Computed values

Within r2SCAN+rVV10, the (010) surface of CsI3 in Pnma (10.2 Å film) is found to have an ionization energy of 5.8 eV.

Within rSCAN, N substituting for O (site 4 of 4) in SrPbTi2O6 in Pmm2 (16.7% N) is found to have a total magnetization of the cell of 1 Bohr magnetons and a highest spin magnetic moment among all atomic sites of 0.291 Bohr magnetons.

Within GGA-PBE, neutral H_i in Nb2LiNaO6 in R3 (supercell size: 40 atoms) is found to have a maximum atomic displacement in the host lattice of 0.453 Å.

WNbS3Te in Pmm2 was studied in PET-OMat-S (machine-learned potential) (remark: doubtful: it includes the strain energy of another functional's geometry), where its formation energy equals -0.7 eV/atom.

Within vdW-DF-cx, a 2D slab of GeBi2Te4 in R-3m (1 monolayer) is found to have an ionization energy of 5.2 eV.

A slab model of the (10-10) surface of cadmium monoxide (thickness of about 12 Å, with substitution of the outermost Cd by Mg) was studied in r²SCAN, where its electron affinity equals 4.4 eV.

The (110) surface of ZrSSe in Imma (8.0 Å film) was studied in HSE06@PBE, where its ionization energy equals 6.1 eV.

A (100) film of TiSi (about 7 Å thick, with Hf for the outermost Ti) was studied in GGA-PBE, where its average distance from each atom to its closest neighbor equals 2.687 Å, its out-of-plane distance between the outermost atoms equals 5.817 Å and its nearest-neighbour distance from a substitution site to the rest of the slab equals 2.749 Å.

AlGa2As3 in Cc was studied in GFN1-xTB (tight binding), where its Hill shear modulus equals 29.69 GPa, its Hill Young's modulus E_H equals 76.22 GPa, its highest Γ-point phonon frequency of the simulation cell equals 323.6 1/cm, its Poisson's ratio ν_H in the Hill approximation equals 0.284, its Vickers hardness H_V from an empirical formula equals 4.482 GPa and its v_L (polycrystal) equals 4.589 km s⁻¹.

BaSr2CdGe4Si in Cm was studied in DFT-LDA, where its average DOS within approximately ±0.4 eV of the Fermi level equals 0.278 states/eV per atom.

Within GGA-PBE, Se_S in Cu2Sc2Sr3O5S2 in I4/mmm (substitution level 1/4) (remark: doubtful: it includes the strain energy of another functional's geometry) is found to have a substitution energy of 0.1 eV.

Within BLYP, the (11-20) surface of titanium monosulphide in P-6m2 (8.2 Å thin film) is found to have a workfunction of 3.5 eV.